DFT results

Ga6NP2As3 (#6), Zn(Ga) defect (site 6 of 6), on 1 of 12 sublattice sites by HSE => calculated gap between filled and empty levels 0.000 eV
Bi8Te3 (#166), Sn(Bi) defect (site 1 of 4), 12.5% Sn doping by r²SCAN+rVV10 => calculated gap between filled and empty levels 0.000 eV
Hg3Zn2SeTe4 (#44), V(Zn)× defect (next to 4 Te), 30-atom host supercell by TM => calculated gap between filled and empty levels 0.000 eV
CaPdBN (#129), Ba(Ca) defect, on 1 of 16 sublattice sites by WC => calculated gap between filled and empty levels 0.000 eV